Calculated properties

r2SCAN predicts that GaK3P2O8 in C2/m has a lowest Γ-point phonon frequency excluding acoustic modes (imaginary reported as negative) of 71.18 cm-1, a mean clamped-ion dielectric constant of 2.660 and a zero-frequency electronic refractive index (directional average) of 1.631.
PBEsol predicts that AgCuY in Cmcm has a lowest Γ-point phonon frequency excluding acoustic modes (imaginary reported as negative) of 82.03 cm-1, an electron-phonon mass enhancement parameter λ of 0.332 and an electron mean free path at 300 K of 7.381 nm.
PBEsol predicts that TlAgSe2 in R-3m (-1.2% biaxial strain parallel to (11-20)) has a lowest Γ-point phonon frequency excluding acoustic modes (imaginary reported as negative) of 62.06 cm-1.
N12 gives CaRbH2F in P4/mmm (under uniaxial strain of -0.8% in the [100] direction) a lowest Γ-point phonon frequency excluding acoustic modes (imaginary reported as negative) of 67.53 cm-1, a mean clamped-ion dielectric constant of 2.752 and a zero-frequency electronic refractive index (directional average) of 1.659.
HISS predicts that Ba4GeP in P4/mmm (+3.6% shear deformation between [110] and [001]) has a lowest Γ-point phonon frequency excluding acoustic modes (imaginary reported as negative) of 33.98 cm-1.
N12 predicts that NbAs2 in C2/m (+3% biaxial strain parallel to (100)) has a lowest Γ-point phonon frequency excluding acoustic modes (imaginary reported as negative) of 125.1 cm-1.
rVV10 gives InGa7Se6S2 in P3m1 (+1% uniaxial strain along [11-20]) a lowest Γ-point phonon frequency excluding acoustic modes (imaginary reported as negative) of 12.26 cm-1.
r2SCAN gives BiAgFr2Br2Cl4 in I4/mmm a lowest Γ-point phonon frequency excluding acoustic modes (imaginary reported as negative) of 19.35 cm-1, a mean clamped-ion dielectric constant of 4.054, a zero-frequency electronic refractive index (directional average) of 2.013 and an optical birefringence (extraordinary minus ordinary) of 0.138.
PBEsol predicts that Mg2SiO4 in Fd-3m (+1% biaxial strain parallel to (110)) has a lowest Γ-point phonon frequency excluding acoustic modes (imaginary reported as negative) of 190.8 cm-1, a mean clamped-ion dielectric constant of 3.123 and a zero-frequency electronic refractive index (directional average) of 1.767. Experimentally, unstrained Mg2SiO4 (forsterite) has a refractive index of 1.65 (at 589 nm, mean of principal indices).
SevenNet-l3i5 (machine-learned potential) predicts that GaRhRuZr in F-43m (+1.12% shear deformation between [110] and [001]) has a lowest Γ-point phonon frequency excluding acoustic modes (imaginary reported as negative) of 112.0 cm-1.
N12 predicts that antiperovskite Sr3SnO in Pm-3m (+1.2% biaxial strain in the (001) plane) has a lowest Γ-point phonon frequency excluding acoustic modes (imaginary reported as negative) of 86.33 cm-1.
r2SCAN predicts that CsCl-type KH (+1.2% biaxial strain parallel to (001)) has a lowest Γ-point phonon frequency excluding acoustic modes (imaginary reported as negative) of 405.2 cm-1, a mean clamped-ion dielectric constant of 2.877, a zero-frequency electronic refractive index (directional average) of 1.696 and an optical birefringence (extraordinary minus ordinary) of -0.004. In experiments on unstrained KH (Fm-3m), the refractive index is 1.453 (at 589 nm, 298 K).
PET-OMat-S (machine-learned potential) predicts that ZnNiLa2 in Amm2 (at a pressure of 3 GPa) has a lowest Γ-point phonon frequency excluding acoustic modes (imaginary reported as negative) of 63.16 cm-1.
PET-OMat-S (machine-learned potential) predicts that MnEuSbF in Pmmn (at a pressure of 3 GPa) has a lowest Γ-point phonon frequency excluding acoustic modes (imaginary reported as negative) of 63.76 cm-1.
r2SCAN gives AcSBr in P4/nmm (+2.4% strain along [001], no Poisson relaxation) a lowest Γ-point phonon frequency excluding acoustic modes (imaginary reported as negative) of 52.49 cm-1, a mean clamped-ion dielectric constant of 4.354, a zero-frequency electronic refractive index (directional average) of 2.087 and an optical birefringence (extraordinary minus ordinary) of -0.079.
r2SCAN gives orthorhombic PtSi a lowest Γ-point phonon frequency excluding acoustic modes (imaginary reported as negative) of -28.73 cm-1.